[r2SCAN+D4] Ga4PAsSb2 (space group Amm2): V/N = 24.7 Å³ per atom